DFT results

DFT-PBEsol gives the (101̄1) face of V₄Pt [#166] (10.5 Å film) a work function Φ of 3.69 eV.
BLYP gives the (001) surface of TiPd8 [I4/mmm] (3.9 Å film) a work function Φ of 4.51 eV.